Computed values

compound & space group & system & theory & remark & result \\
\hline
WSi₂ thermal ALD with alternating WCl₅ and SiH₃Cl pulses, WCl₅ first, on Si-terminated tetragonal WSi₂(112) & - & doses: 10 Pa for 2 s then 100 Pa for 10 s, with 5 s purges & a mean-field microkinetic model on r2SCAN+rVV10//rev-vdW-DF2 (worse than guessing on published processes) & this model missed its lab check; some by-products' volatility is assumed; saturation is unsure, as dense layers rebuild the surface; self-limited growth; the amount may depend on the film's assumed reach & net Si growth per cycle at 400 °C 2.7 atoms/nm²; net W growth per cycle at 400 °C 1.4 atoms/nm² \\
gaseous SeCl & - & name: selenium monochloride & ωB97X-D3(BJ) & - & Hirshfeld charge q(Se) 0.06 e; Hirshfeld charge q(Cl) -0.06 e; Se Hirshfeld spin population 0.86; Cl Hirshfeld spin population 0.14 \\
[Zn(C₃H₃O₄)(H₂O)₅]⁺ cation in water & - & octahedral, singlet, ligand bound by 1 carboxyl O, protonated at carboxyl O; ligand, in any protonation state: malonate & ωB97M-V/SMD//B3LYP-D4 with no outer waters & - & partial charge on Zn from IAO population analysis 1.56 e; intrinsic atomic orbital charge on the malonate ligand -0.75 e; average IAO charge per water ligand 0.04 e; net atomic charge of the most positive H from IAO population analysis 0.434 e \\
vacancy-compensated Mg-doped Hf₀.₅Zr₀.₅O₂ (monoclinic, P21/c) with 3.12% Mg on cation sites and 1.56% vacancies on O sites & - & clamped to the polar phase's (001) plane at -2% biaxial strain, in its own lowest orientation, one quasi-random Zr16Hf15MgO63 cell & r2SCAN+rVV10 & - & mean Bader charge on Mg atoms 1.76 e; mean Bader charge on Hf atoms 2.71 e; mean Bader charge on Zr atoms 2.67 e; mean Bader charge on O atoms -1.35 e \\
bare, unpassivated (0001) surface of the α polymorph of Al₂O₃ & - & Cl atom (bonded to Si; one of 3 alike) of intact adsorbed SiCl4, coverage 0.73 per nm² & HSE06 ΔSCF on r2SCAN+rVV10 geometries & its lab check passed, but had no case like this; at best metastable, as a reacted form is lower & Cl 2p3/2 core-electron binding energy (CEBE) from the adsorbate-free substrate's vacuum level on a scale anchored to one measured line 206.31 eV \\
wurtzite BeO & P63mc & vacancy on O's site, neutral, averaged over directions & PBEsol (partly with r2SCAN force constants) + T-matrix and Boltzmann transport & the same calculation in r2SCAN missed its lab check; a lower structure may have been missed; this charge state may not be the stable one & lattice thermal conductivity κ_L (300 K, 1e17 defects/cm³) 371 W m⁻¹ K⁻¹; κ_L at 300 K with 1 × 10¹⁸ defects/cm³ 369 W m⁻¹ K⁻¹; 300 K lattice thermal conductivity at a defect density of 1E19 cm-3 348 W m⁻¹ K⁻¹; κ_L at 300 K with 1 × 10²⁰ defects/cm³ 243 W m⁻¹ K⁻¹; κ_L at 300 K with 1 × 10²¹ defects/cm³ 105 W m⁻¹ K⁻¹ \\
wurtzite GaN & P63mc & Al on Ga's site next to interstitial N, charge -1, C1 symmetry, local vibrational mode: the 2nd highest of 8 & r²SCAN & - & Δω_harm (¹⁴N → ¹⁵N at the defect N) -10.5 cm⁻¹ \\
wurtzite AlN with Ca on 8.33% of the cation sites and Zr on 8.33% of the cation sites & - & (0001) film at 0% biaxial strain, one quasi-random Al40Ca4Zr4N48 cell & r2SCAN+rVV10 & not checked against measurements & static dielectric tensor component ε_11 = ε_22 at constant strain (3 ∥ c) 9.01; static dielectric tensor component ε_33 at fixed strain 11.29 \\
an antiparallel bilayer of PtSe2 midway between AbC AcB and AbC BaC stacking & - & at +4% biaxial strain, sites lettered from the bottom, anions in capitals & HSE06-D3(BJ) on r2SCAN+rVV10 geometries & not checked against measurements; sensitive to the layer spacing, which this method didn't relax & relative stacking energy (AbC AcB set to zero) 50.19 meV per unit cell \\
amorphous oxide with a metal composition of In:Ga:Zn = 3:1:2 & - & O atom (bonded to 1 Ga and 3 Zn; 2.72 Å from the defect) at interstitial H (charge -1; as H on metal; nearest metals In at 1.7 Å, Zn at 2.4 Å, Zn at 2.4 Å, Zn at 2.5 Å and In at 2.8 Å) & r²SCAN & such values missed their lab check; a learned potential made the glass; usually not the lowest form at this charge & ¹⁷O QCC (C_Q) -1.89 MHz; EFG tensor asymmetry 0.58 \\
InGaZnO₄ with an amorphous structure & - & O atom (bonded to 1 In and 2 Ga; 3.40 Å from the defect) at interstitial H (charge +1; as a hydroxyl; nearest metals Ga at 2.4 Å, Ga at 2.7 Å, Zn at 2.7 Å, Ga at 2.8 Å and Ga at 3.2 Å) & r²SCAN & such values missed their lab check; a learned potential made the glass; includes a lasting rearrangement of the glass & ¹⁷O QCC (C_Q) 5.16 MHz; EFG tensor asymmetry 0.23 \\
wurtzite ZnO doped with 8.33% Ca on the cation sites & - & (0001) film at 0% biaxial strain, one quasi-random Zn44Ca4O48 cell & r2SCAN+rVV10 & not checked against measurements & piezoelectric coupling coefficient k_t^2 12.5 % \\
polar orthorhombic hafnium oxide & Pca2₁, no. 29 & native oxygen interstitial neighboring an interstitial hydrogen atom, charge +1, at a 3-fold site of O, C1 symmetry, atom: the defect's H, with 1 O and 2 Hf as neighbours & r²SCAN & the structure may be metastable in r2SCAN & H···O distance to the nearest acceptor that the O–H bond points toward 2.11 Å; D···A distance (O–H···O, nearest acceptor faced by the bond) 2.69 Å; O-H···O angle to the nearest acceptor that the O-H bond points toward 117 deg \\
2H-tungsten disulfide & P6₃/mmc, no. 194 & interstitial silver atom & r2SCAN+rVV10 & the spin is unsure; a lower state may be missing & number of unpaired electrons (q = +1) 0.0; number of unpaired electrons (q = 0) 1; μ_Ag in the PAW sphere at defect charge state q = 0 0.07 μB \\
rhodium (Rh) & Fm-3m, no. 225 & freestanding 0.66-nm-thick (111)-oriented thin film, 3 atomic layers, with 8 F atoms/nm² adsorbed in an ordered layer on the top face, 300 K, current along [10-1] & PBEsol on rescaled r2SCAN geometries & not checked against measurements & width-normalized ballistic conductance 13.5 G₀/nm; ballistic Landauer conductance per cross-sectional area G/A 1.60 ×10¹⁵ S/m²; per-area ballistic conductance ratio (G/A)/(G/A)_bulk 0.687; CRTA conductivity divided by the bulk value at identical τ 0.470; ballistic conductance normalised by that of the bare film for the same transport direction 0.755 \\
wurtzite AlN with In on 12.5% of the cation sites and Gd on 12.5% of the cation sites & - & stress-free, one quasi-random Al36In6Gd6N48 cell & r2SCAN+rVV10 & - & piezoelectrically stiffened longitudinal sound velocity along the c axis 8.17 km/s \\
O vacancy in the vicinity of the a-InGaZn₄O₇/a-HfO₂ interface & - & 4.3 Å into the amorphous HfO2 from interface 1, at a site bonded to 3 Hf & HSE & one site in one model & net spin magnetic moment in charge state +2 0.00 μB; d(Hf–Hf), shortest across the vacancy in the +2 charge state 3.52 Å \\
β-gallium oxide & - & iron substituting for gallium, on the Ga site with 6 O neighbours at a mean 2.00 Å, net spin 5 μB at charge 0 and 4 μB at charge -1 & r²SCAN & one charge would lose its carrier to a band; this level is far from its measurements & mass-weighted lattice relaxation ΔQ between the 0 and -1 charge states 1.27 amu^½ Å; largest atom displacement on changing charge state, 0/-1 0.11 Å \\
amorphous In-Ga-Zn oxide (In:Ga:Zn = 4:1:1) & - & Zn atom (bonded to 5 O; 2.70 Å from the defect) at an O vacancy (charge +2; the missing O was bonded to 3 In and 1 Zn; nearest metals In at 2.3 Å, In at 2.4 Å, In at 2.4 Å, Zn at 2.7 Å and Ga at 3.6 Å) & r²SCAN & such values missed their lab check; a learned potential made the glass; includes a lasting rearrangement of the glass & nuclear quadrupole coupling constant C_Q of ⁶⁷Zn -26.3 MHz; EFG tensor asymmetry 0.33 \\
amorphous SiO₂ surface at a coverage of 4.1 Si-CH₃ groups per nm² & - & surface Si atom (bonded to 4 O; 2.2 Å below the adsorbate-free surface's top heavy atom) beside reacted hexafluorobutadiene (split into C5H3F5 (with CH3 from the slab, with no bond to the surface) and F (on Si)), coverage 0.69 per nm² & HSE06 ΔSCF on r2SCAN+rVV10 geometries & its lab check passed, but had no case like this; one small patch, and a learned potential made the glass; other products may be lower & Si 2p3/2 core-electron binding energy (CEBE) from the adsorbate-free substrate's vacuum level on a scale anchored to one measured line 108.23 eV; ΔE_B(Si 2p3/2) relative to the substrate line 0.13 eV \\
the gas-phase dissociation NbI2 → NbI + I & - & - & PBE0-D3(BJ)//ωB97X-D3(BJ) & not checked against measurements; includes a large, rough spin-orbit shift & bond strength (BDE, 0 K) 3.48 eV \\
N-decorated (001) Σ5 twist GB in BCC Mo & - & interstitial, 1.01 solute atoms per nm² & PBEsol + Landauer transport & the same calculation in r2SCAN missed its lab check on pure metals' clean boundaries; may not be converged & additional specific resistance due to the solute 0.020 fΩ m²; resistance-area product 1.09 fΩ m²; electron reflection coefficient R (mean) 58.2 %; specific Landauer conductance (per unit area) 0.5317 ×10¹⁵ S/m² \\
gas-phase reaction GeH3(NCO) → GeH2 + HNCO & - & - & CCSD(T)//PBE0-D3(BJ) & not checked against measurements & reaction enthalpy ΔH_r at T = 298 K 184.9 kJ mol⁻¹ \\
the aqueous cleavage of the Si-Ge bond of SiH2(OH)-GeH3 (a cluster model of SiGe) by water & - & 3 further explicit waters, in pure water, associative path & DLPNO-CCSD(T)/CBS//B3LYP-D4 plus ωB97M-V/SMD solvation & this method missed its lab check; the change with temperature is unreliable; ωB97M-V's barriers for Ge and SiGe are far above those from measured etch rates & log10 of the Eyring rate constant per bond (s⁻¹) in pure water at 80 °C -3.4; log10 of the Eyring rate constant per bond (s⁻¹) in pure water at 160 °C -1.9 \\